Calculated properties

Calculations on a dilute Co solute in MnPt (space group P4/mmm) with r2SCAN (remark: it replaces Mn) yield a dissolution energy at saturation of 0.12 eV, a misfit volume ΔV of -1.8 Å³ per solute atom and a magnetic moment m of the solute of 2.2 μB. Calculations on the (110) surface plane of Cu3Au-type VIr$_{3}$ (half a plane of Ir termination above VIr) with r2SCAN yield an Ir surface-atom displacement along the outward normal, referenced to the slab center of -0.16 Å. With r2SCAN, we obtain for the (011) surface plane of Y$_{4}$RhPt$_{3}$ (space group Pmm2, orthorhombic) (half a plane of Pt termination above Pt, Y, Y and Pt and, on the other side, half a plane of Pt termination above Y, Y and Rh) a mean surface energy γ of 1.53 J/m^2 and an average of the principal surface stresses (mean of both faces, tension positive) of 0.7 N/m. Calculations on CsHgI$_{2}$F (space group P2$_{1}$/m, monoclinic) with r²SCAN+rVV10 yield a distance to the convex hull of 19 meV per atom, a cohesive energy per atom of 2.44 eV/atom, a density of 5.66 g/cc and a heat of formation with spin-orbit effects included of -1.366 eV/atom. Calculations on the (100) surface plane of In$_{3}$SbS$_{6}$ (space group P2$_{1}$/m, monoclinic) (2 S termination above In and, on the other side, In termination above 2 S) with r²SCAN+rVV10 yield a mean surface energy γ of 0.39 J/m^2, an E − E$_{VBM}$ of occupied surface states of 0.31 eV, an offset of the empty surface band minimum below the bulk CBM of 0.46 eV and an average of the principal surface stresses (mean of both faces, tension positive) of 0.4 N/m. Calculations on a neutral Mn vacancy (VMn) in MnRh (space group Pm-3m, cubic) (at the Mn-rich extreme) with r2SCAN yield an unrelaxed defect formation energy of 2.83 eV and a change in net magnetisation of 5 μB. Calculations on the (110) surface of MgHf3N4 (space group Pm-3m) (ending in half a plane of Hf2N2 over MgHfN2) with r2SCAN yield a Hf surface-atom displacement along the outward normal, referenced to the slab center of -0.24 Å and a N surface-atom displacement along the outward normal, referenced to the slab center of -0.09 Å. Calculations on a Si-on-N substitution (SiN) in Ca$_{4}$(CN$_{2}$)N$_{2}$ (space group Pnma, orthorhombic) (Wyckoff site 4c, atomic coordinates 0.45, 0.25, 0.13) with r²SCAN with HSE06 band edges (remark: further charges may be stable) yield a number of unpaired electrons in the 0 charge state of 1 and a number of unpaired electrons in the -1 charge state of 0.00.